regular O atom (as a self-trapping site) near the interface of SiO2 on Si3N4, 1.7 Å into the amorphous SiO2 from interface 2, at a site bonded to 2 Si, Fermi level at the VBM of amorphous Si3N4; HISS (remark: one site in one model; not checked against measurements); ΔEf for charge 0 relative to the neutral site as built 0.00 eV
a-InGaZnO₄ obtained at a quenching rate of 270 K ps⁻¹, O atom (bonded to 1 In and 2 Ga; 2.74 Å from the defect) at interstitial H (charge -1; as H on metal; nearest metals Ga at 1.7 Å, Ga at 1.8 Å, Ga at 2.5 Å, In at 2.8 Å and Ga at 3.2 Å); r²SCAN (remark: such values missed their lab check; a learned potential made the glass; usually not the lowest form at this charge; includes a lasting rearrangement of the glass); nuclear quadrupole coupling constant C_Q of ¹⁷O 5.32 MHz; η (EFG) 0.26
the gas-phase reaction SiH2(AsH3) → SiH2 + AsH3; a collision-limit estimate on ωB97M-V//PBE0-D3(BJ) (remark: not checked against measurements; a species has a lower, rearranged form); log10 of an upper bound on the high-pressure rate constant in s⁻¹ at 200 °C 8.6; log10 of an upper bound on the high-pressure rate constant in s⁻¹ at 300 °C 10.0; log10 of an upper bound on the high-pressure rate constant in s⁻¹ at 400 °C 10.9
gaseous AlMe2I⁻, doublet, anion of: iododimethylaluminium; ωB97X-D3(BJ); charge on the Al atom from Hirshfeld population analysis (HPA) 0.08 e; Hirshfeld partial charge on each Me ligand -0.33 e; charge on the I atom from Hirshfeld population analysis (HPA) -0.41 e; Hirshfeld spin population on the Al atom 0.74; Hirshfeld Nα − Nβ for each methyl ligand 0.09; Hirshfeld spin population on the I atom 0.08
rhodium aluminide in Pm-3m, unsupported (111) film with a thickness of 0.77 nm, made, 9 atomic planes, both outermost planes Al, [10-1] transport at 300 K; RPBE on rescaled r²SCAN geometries (remark: not checked against measurements); G_ball/W 5.59 G₀/nm; ballistic Landauer conductance per cross-sectional area G/A 0.552 ×10¹⁵ S/m²; ballistic conductance per unit area relative to bulk 1.32; electrical conductivity normalized to the bulk value for the same constant relaxation time 1.21
silanol-terminated SiO₂(101) in the α-cristobalite structure, αOH = 4.9 OH/nm² (single silanols only), reaction O-SiMe2(NMe2)* + O3 → O-SiMe2(NMeCH2-OOOH)* (oxidant's insertion; following O-H* + SiMe2(NMe2)2 → O-SiMe2(NMe2)* + HNMe2; the grafted Si is bonded to one O of the surface), surface supercell of 1.63 nm²; RPBE//r²SCAN+rVV10 (remark: not checked against measurements; a lower path may exist; one determinant describes ozone poorly; the surface has already gained unpaired spins); activation energy from the adsorbed state 0.03 eV
Mo3 on F-terminated α-Al₂O₃(0001) (bridging F density 15.3 nm⁻²), minimum-energy configuration found, non-reacted with the surface; GGA-PBEsol (remark: the same calculation in r2SCAN+rVV10 missed its lab check; the flat form isn't level); cluster binding energy per atom vs. separated adatoms on the surface (positive = bound) 2.53 eV; dissociation energy for loss of one atom as an isolated adatom 2.93 eV; energy per metal atom referenced to the bulk phase of the metal 4.58 eV; binding energy per atom relative to free atoms (positive = bound) 2.54 eV
amorphous phase of In-Ga-Zn-O with 4:2:3 cation stoichiometry, O atom (bonded to 2 In and 1 Ga at 1.86 to 2.10 Å), non-defective cell, melt-quench realization 6; r²SCAN with semicore states (remark: such values missed their lab check; a learned potential made the glass); nuclear quadrupole coupling constant C_Q of ¹⁷O 4.64 MHz